First-principles data

- MgMnRhCu (I-4m2, #119): r2SCAN atomic volume 14.1 Å^3/atom